Computed values

r2SCAN with HSE06 band edges run on marcasite-type ruthenium ditelluride (Pnnm), substitutional I on the Te site finished: free-to-bound emission linewidth at room temperature (hole capture in charge state 0) = 0.22 eV
r²SCAN run on La3MnGaS7 (P63), (11-20) surface, ending in La over LaS2 finished: height of occupied surface states above the valence-band maximum (VBM) = 0.21 eV, tensile surface stress τ averaged over in-plane directions = 0.3 N/m
r²SCAN run on ZnIn2SnP4(101) slab (I-42m), outermost layer half a plane of Zn, subsurface P finished: height of occupied surface states above the valence-band maximum (VBM) = 0.36 eV, tensile surface stress τ averaged over in-plane directions = 0.1 N/m
r²SCAN run on Rb2PdH4(101) slab (P42/mnm), outermost layer Rb, subsurface 2 H finished: outward displacement of the outermost Rb atoms relative to the slab centre = -0.07 Å
r2SCAN with HSE06 band edges run on fergusonite YNbO4 (C2/c), Y vacancy (remark: further charges may be stable) finished: number of unpaired spins in charge state +3 = 2, number of unpaired spins in charge state +2 = 1, number of unpaired spins in charge state +1 = 2, number of unpaired spins in charge state 0 = 1, number of unpaired spins in charge state -3 = 0.00
r2SCAN with HSE06 band edges run on Sr3Sc2O6 (I4/mmm), Sr vacancy defect, Wyckoff position 4e at (0, 0, 0.18) (remark: further charges may be stable) finished: spectral width of the emission at room temperature (e⁻ capture, initial q = -1) = 0.60 eV
HSE06 run on RbHSO4 (Pc), interstitial Li (remark: further charges may be stable) finished: (+1/0) donor level above the valence band = 6.13 eV, (+1/0) donor level below the conduction band = 1.24 eV
r2SCAN+rVV10 run on La2Fe2I(10-14) slab (P63/mmc), outermost layer 2 La, subsurface Fe2I finished: surface energy = 1.1 J m-2
r2SCAN with HSE06 band edges run on Bi3InO6 (R-3), O self-interstitial, in the growth regime where the defect forms most readily (remark: further charges may be stable) finished: formation energy with the Fermi level at midgap = 0.44 eV
HSE06 run on monoclinic zirconium dioxide, defect pair of substitutional Ge on the Zr site and substitutional Cl on the O site (remark: Cl_O–Ge_Zr(+5) may not be converged; the host may rearrange around Cl_O–Ge_Zr(+5)) finished: metastable (+5/+4) transition level above the valence band = 0.78 eV, metastable (+5/+4) transition level below the conduction band = 4.43 eV
r2SCAN with HSE06 band edges run on BaTi2F10 (C2/c), F vacancy defect, Wyckoff site 8f, x = 0.08, y = 0.36, z = 0.55 (remark: further charges may be stable; Its formation energy is below zero at every Fermi level, so either the crystal takes up this defect in bulk, or a competing phase that would limit it isn't listed) finished: free-to-bound emission linewidth at room temperature (hole capture in charge state 0) = 0.78 eV
HSE06 run on monoclinic lithium nitridoborate, substitutional Si on the B site finished: (+1/-1) transition level above the valence band = 2.81 eV, (+1/-1) transition level below the conduction band = 1.90 eV, (-1/-2) double acceptor level above the valence band = 4.63 eV, (-1/-2) double acceptor level below the conduction band = 0.07 eV
r²SCAN run on Gd2ZnO4(001) slab (C2/m), outermost layer O, subsurface Gd finished: local magnetic moment of the topmost Gd atoms = 6.84 μ_B
r²SCAN run on AgMnSnS4(001) slab (Imma), outermost layer Ag, subsurface 2 S, from the bulk band edges finished: valence band maximum below the vacuum level = 5.4 eV
r²SCAN run on Pd8Ge(110) slab (I4/mmm), outermost layer Pd2Ge, subsurface 3 Pd and, on the other side, outermost layer 3 Pd, subsurface 3 Pd finished: mean surface excess energy per unit area = 1.50 J m-2, tensile surface stress averaged over both faces and all in-plane directions = 2.7 N/m
r²SCAN run on ZnAlON(120) slab (Pca21), outermost layer ZnAlON, subsurface ZnAlON finished: surface energy = 1.8 J m-2
r²SCAN run on gallium antimonide-I, defect pair of a Sb vacancy defect and a Ga-on-Sb antisite defect (remark: Ga_Sb–v_Sb(-3) can rearrange into a lower defect; the host may rearrange around Ga_Sb–v_Sb(-3); Ga_Sb–v_Sb can rearrange into a lower defect) finished: metastable (-2/-3) triple acceptor level above the valence band = 0.33 eV
r2SCAN with HSE06 band edges run on marcasite iron(II) disulfide, substitutional Br on the S site finished: number of unpaired spins in charge state +1 = 0.00, number of unpaired spins in charge state 0 = 1, number of unpaired spins in charge state -1 = 0.00
r2SCAN with HSE06 band edges run on germanium(IV) sulfide (I-42d), substitutional As on the Ge site, in the growth regime where the defect forms most readily finished: formation energy with the Fermi level at midgap = 1.17 eV
r2SCAN with HSE06 band edges run on Sr2DyNbO6 (P21/c), Sr on Dy's site finished: zero-phonon transition energy for electron capture by the q = 0 defect = 3.86 eV, Franck–Condon shift for electron capture at charge 0 = 1.53 eV, average phonon energy ⟨ħω⟩ for electron trapping at a defect of charge 0 = 53 meV, lower bound on the Huang–Rhys factor S for electron capture in charge state 0 = 28.6, classical electron capture barrier for charge state 0 = 0.89 eV, peak emission energy E_em for electron capture at charge 0 (if radiative) = 2.34 eV
r2SCAN+rVV10 with HSE06 band edges run on chalcopyrite AGSe, Se-on-Ga antisite defect finished: zero-phonon line energy E_ZPL for capture of a hole by the defect with charge -1 = 0.74 eV, Franck–Condon shift for hole capture at charge -1 = 0.19 eV, average phonon energy ⟨ħω⟩ for hole trapping at a defect of charge -1 = 17 meV, classical nonradiative hole-trapping barrier (defect charge -1 before capture) = 0.41 eV, E_em (radiative h⁺ capture, initial charge -1) = 0.55 eV, free-to-bound emission linewidth at room temperature (hole capture in charge state -1) = 0.24 eV
r²SCAN run on calcium metaniobate(110) slab (Pbcn), outermost layer O, subsurface O and Nb finished: surface energy = 1.0 J m-2
r²SCAN run on ThRu2Ge2 (I4/mmm) finished: shortest Ru–Ge distance = 2.44 Å, shortest Th–Ru distance = 3.28 Å
HSE06 run on magnesia (Fm-3m), defect pair of substitutional Sc on the Mg site and substitutional Na on the Mg site finished: association energy (energy released on pairing) for E_F at the VBM = 0.23 eV, association energy (energy released on pairing) for E_F at midgap = 0.51 eV, association energy (energy released on pairing) for E_F at the CBM = 0.24 eV, association energy (energy released on pairing) for neutral defects = 6.50 eV
r2SCAN+U+rVV10 run on CsNiI3 (P63/mmc), (10-11) surface, ending in Cs (out of CsI) over 2 I, Ni, 2 I, CsI and Ni, from the bulk band edges finished: electron affinity χ = 3.0 eV
r2SCAN with HSE06 band edges run on orthorhombic calcium bismuth tantalate, substitutional Dy on the Ca site (remark: further charges may be stable) finished: number of unpaired electrons outside 4f shells in charge state +1 = 0.00, number of unpaired electrons outside 4f shells in charge state 0 = 1
HSE06 run on rutile titania (P42/mnm), defect pair of substitutional Nb on the Ti site and substitutional Mg on the Ti site (remark: sensitive to the host's soft mode; the host may rearrange around Mg_Ti–Nb_Ti(+1)) finished: magnetic moment (q = +1) = 0 μ_B
r²SCAN run on SiC (P63mc), (10-12) surface, ending in C (out of Si2C) over Si, C (out of SiC), Si, C (out of SiC2), C (out of SiC), half a plane of Si, Si, SiC, Si, 2 C, C (out of SiC), Si2C, Si, Si, C, 2 C, SiC, 2 Si, Si and C, from the bulk band edges finished: electron affinity χ = 3.8 eV; vs expt.: SiC (phase not stated): electron affinity = 4 eV
HSE06 run on hafnon (hafnium orthosilicate), defect pair of a H interstitial defect and substitutional La on the Hf site finished: association energy (energy released on pairing) for E_F at the VBM = 0.13 eV, association energy (energy released on pairing) for E_F at midgap = 0.51 eV, association energy (energy released on pairing) for E_F at the CBM = -0.07 eV, association energy (energy released on pairing) for neutral defects = 6.09 eV
r²SCAN run on Zr3GeN (Cmcm), (001) surface, ending in ZrGe over Zr finished: vacuum work function = 3.8 eV
r²SCAN run on Nb2P5 (Pnma), (001) surface, ending in P over P, 2 Nb and P finished: outward displacement of the outermost P atoms relative to the slab centre = -0.15 Å
r2SCAN with HSE06 band edges run on stannite Cu2BeSnS4, Be-on-Cu antisite defect, in the growth regime where the defect forms most readily finished: defect formation energy ΔH_D,q (q = +1, E_F = E_V) = 0.01 eV, defect formation energy ΔH_D,q (q = 0, E_F = E_V) = 1.14 eV